DFT results

Compound & Symmetry & Case & Theory & Volume [Å^3/atom] \\
\hline
beta1-Cu3Al & Fm-3m & +2% uniaxial strain along [001] & r2SCAN & 12 \\